Simulation summary

When an O atom (of a hydroxyl; neighbours Ga at 1.93 Å (which has 4 O), In at 2.13 Å (5 O); H at 1.000 Å; 1.0 Å from the defect) at interstitial H (charge -1; as a hydroxyl; nearest metals Ga at 2.4 Å, In at 2.5 Å, Zn at 2.7 Å, In at 2.9 Å and In at 3.0 Å) in amorphous InGaZnO4 with a low mass density of 4.75 g cm⁻³ is calculated with r²SCAN (remark: not checked against measurements; a learned potential made the glass; metals trap two of the electrons, and in HSE06 such forms are almost never as stable as charge +1; without the cell's charged background, about 0.2 eV higher per unit of positive charge; with the core hole its sign may differ), the initial-state chemical shift of the O 1s binding energy from its mean in the defect-free film is 0.17 eV and the O 1s binding energy shift in the initial-state approximation, relative to the same atom without the defect is 0.82 eV.